The initial uptake of tetrakis(ethylmethylamido)hafnium with no inhibitor on bare Cu(111) versus amorphous SiO2 with 4.1 Si-CH3 per nm² (P_prec = 10 Pa) was studied in transition-state theory on rev-vdW-DF2//r²SCAN+rVV10 (no better than guessing on published processes) (remark: this method missed its lab check on sticking probabilities; first steps on ideal surfaces, not a film's selectivity; one patch of a glass that a learned potential made; the slab may have a lower form; this approach missed its lab check on selectivity; uptake on Cu(111) may be too high; uptake on methylated SiO2 is rough), where its log10 of the uptake rate on Cu(111) over that on methylated SiO2 (150 °C) equals 25.1, its log10 of the uptake rate on Cu(111) over that on methylated SiO2 (250 °C) equals 22.2 and its log10 of the uptake rate on Cu(111) over that on methylated SiO2 (350 °C) equals 19.4.